Simulation summary

Na₃NpSn₂Te₆ (C2/m, #12)
functional: r2SCAN+rVV10
number of electrons in occupied 5s states per Te atom: 1.7
E_F-referenced center of mass of the occupied Te 5s partial DOS: -10.72 eV
number of electrons in occupied 5p states per Te atom: 4.6
E_F-referenced center of mass of the occupied Te 5p partial DOS: -2.11 eV